{"compound": "BeHgS2", "space_group": "I-42d", "method": "r2SCAN", "magnetic moment [μ_B/atom]": 0.0}
{"compound": "BiInSe2Te", "space_group": "P6_3mc", "method": "HSE06+D3", "magnetic moment [μ_B/atom]": 0.0}
{"compound": "Be2MnTi2", "space_group": "Fdd2", "method": "r2SCAN", "magnetic moment [μ_B/atom]": 0.2}
{"compound": "Ba3In2N4", "space_group": "C2/c", "method": "r2SCAN", "magnetic moment [μ_B/atom]": 0.0}
{"compound": "Bi6BrNi", "space_group": "C2/m", "method": "r2SCAN+rVV10", "magnetic moment [μ_B/atom]": 0.0}
{"compound": "Ga2PtSe4", "space_group": "I4/m", "method": "r2SCAN+rVV10", "magnetic moment [μ_B/atom]": 0.0}
{"compound": "Ba3Hf2O7", "space_group": "I4/mmm", "method": "r2SCAN", "magnetic moment [μ_B/atom]": 0.0}
{"compound": "BaBeSi", "space_group": "P6_3/mmc", "method": "r2SCAN", "magnetic moment [μ_B/atom]": 0.0}
{"compound": "RbKPdTe2", "space_group": "Pmmn", "method": "r2SCAN+rVV10", "magnetic moment [μ_B/atom]": 0.0}
{"compound": "CaHfRh4Si4", "space_group": "P4/mmm", "method": "r2SCAN", "magnetic moment [μ_B/atom]": 0.0}
{"compound": "Be(OH)F", "space_group": "Pna21", "method": "r2SCAN+rVV10", "magnetic moment [μ_B/atom]": 0.0}
{"compound": "Pt2Si (diplatinum silicide)", "space_group": "Fm-3m", "method": "r2SCAN", "magnetic moment [μ_B/atom]": 0.0}
{"compound": "Al2Pd5Pr", "space_group": "I4/mmm", "method": "r2SCAN", "remark": "4f moments left out", "magnetic moment [μ_B/atom]": 0.0}
{"compound": "Bi2I5LaTe2", "space_group": "C2/m", "method": "HSE06+D3", "magnetic moment [μ_B/atom]": 0.0}
{"compound": "AcKO2", "space_group": "I4_1/amd", "method": "r2SCAN", "magnetic moment [μ_B/atom]": 0.0}
{"compound": "Mg(OH)2", "space_group": "P41212", "method": "r2SCAN", "magnetic moment [μ_B/atom]": 0.0}
{"compound": "Ba2LaNbO6", "space_group": "P2_1/c", "method": "r2SCAN", "magnetic moment [μ_B/atom]": 0.0}
{"compound": "N3NaSi2", "space_group": "Cmc2_1", "method": "HSE06", "magnetic moment [μ_B/atom]": 0.0}
{"compound": "Cl4NaZr", "space_group": "P2/m", "method": "HSE06+D3", "magnetic moment [μ_B/atom]": 0.0}
{"compound": "chalcopyrite zinc germanium phosphide", "space_group": "I-42d", "method": "HSE06", "magnetic moment [μ_B/atom]": 0.0}
{"compound": "BaCa2P2", "space_group": "P-3m1", "method": "r2SCAN", "magnetic moment [μ_B/atom]": 0.0}
{"compound": "BrCl3O2W2", "space_group": "Cm", "method": "r2SCAN+rVV10", "magnetic moment [μ_B/atom]": 0.0}
{"compound": "Mg2TeZn", "space_group": "Fm-3m", "method": "r2SCAN+rVV10", "magnetic moment [μ_B/atom]": 0.0}
{"compound": "B3LiRh6Si", "space_group": "P-6m2", "method": "r2SCAN", "magnetic moment [μ_B/atom]": 0.0}